Formula, Space group, System, Theory, Remark, Result
TiIrP, P31m, "S substituting for P (9-fold site), 1 in 9", r²SCAN, -, substitutional energy 0.92 eV
hexagonal Mn3Ga, -, "Na at the Mn position, site fraction 1/18", r2SCAN+rVV10, not the ground state; doubtful: it includes the strain energy of another functional's geometry, substitutional energy 1.50 eV
MoSi7C8, "I-4m2, No. 119", "neutral C-on-Si antisite defect (site 2 of 2), supercell size: 32 atoms, reference: pure elements", PET-OMat-S (machine-learned potential), -, energy of formation 3.96 eV
Ti7PtC5 (titanium platinum carbide), "R-3m, No. 166", intermediate pair configuration, HSE06, -, "near-Fermi-level density of states (DOS, window half-width ≈ 0.4 eV) 0.384 states/eV per atom"